Calculated properties

RPBE on r2SCAN geometries predicts that Mo_{Os} in Os (P6_3/mmc) (remark: not checked against measurements) has a dissolution energy of Mo, referenced to bulk Mo of -0.35 eV.

PBEsol on r2SCAN geometries predicts that W_{i} in Mo2C (Pbcn) (remark: not checked against measurements; it pushes an atom of Mo off its site) has a dissolution energy of W, referenced to bulk W of 6.01 eV.

r²SCAN predicts that a single interstitial Sb atom in a-Ta36Si14N50 (relaxed from the largest voids, mean over sites) (remark: not checked against measurements; a learned potential made the glass; the glass settled further at some sites) has a dissolution energy relative to bulk Sb of 2.29 eV.

PBE0-D3(BJ) on r2SCAN+rVV10 geometries predicts that one Ar atom in a-SiCN:H (39 at.% H, Si36N22C28H54) (at one cell's lowest site, centred 2.36 Å from the nearest atom of the undisturbed glass, closest contact Ar to H 2.39 Å) (remark: not checked against measurements; the glass is a bond-switching model) has an E_sol (vs. free gas, < 0 if bound) of -0.09 eV.

HSE06 on r2SCAN geometries predicts that interstitial Ru in borosilicate glass at 4 B : 15 Si (charge +3, Fermi level at mid-gap, mean over cells' lowest sites) (remark: not checked against measurements; the glass is a bond-switching model) has a solution energy referenced to the isolated Ru atom of 4.48 eV.

RPBE on r2SCAN geometries predicts that Co_{i} in WC (P-6m2) (remark: not checked against measurements) has a dissolution energy of Co, referenced to bulk Co of 5.56 eV.

r²SCAN predicts that Ag on C's site in TiC (Fm-3m) (remark: not checked against measurements) has a defect formation energy of dissolved Ag, carbon chemical potential from diamond, Ag from its bulk of 5.23 eV.

r2SCAN+rVV10 gives one Kr atom in FSG (SiOF) with 7 at.% F (modeled as Si36F8O68) (at one cell's lowest site, centred 3.19 Å from the nearest atom of the undisturbed glass, closest contact Kr to O 3.27 Å) (remark: not checked against measurements; the glass is a bond-switching model) an E_sol (vs. free gas, < 0 if bound) of -0.28 eV and a zero-point energy correction to the solution energy of 0.01 eV.

PBEsol on r2SCAN geometries predicts that W_{i} in TiB2 (P6/mmm) (remark: not checked against measurements; may not be converged with the cell's size; it pushes an atom of Ti off its site) has a dissolution energy of W, referenced to bulk W of 12.76 eV.

rev-vdW-DF2 on r2SCAN+rVV10 geometries gives one H2O molecule in amorphous Sc2O3 (at one cell's lowest site, centred 2.03 Å from the nearest atom of the undisturbed glass, closest contact H to O 1.34 Å) (remark: not checked against measurements; a learned potential made the glass; bonds of the glass change; for the intact gas, which may also react with the glass) an E_sol (vs. free gas, < 0 if bound) of 0.12 eV.

HSE06 on r2SCAN geometries gives normal-density amorphous SiO2 prepared by bond switching with a single Cu interstitial (charge +2, Fermi level at mid-gap, mean over cells' lowest sites) (remark: not checked against measurements; the glass is a bond-switching model) a solution energy referenced to the isolated Cu atom of 0.90 eV.

optB86b-vdW on r2SCAN geometries predicts that Li_{Si} in Ti5Si3 (P6_3/mcm) (remark: not checked against measurements) has a heat of solution of lithium (references: bulk Li and bulk Si) of 3.50 eV.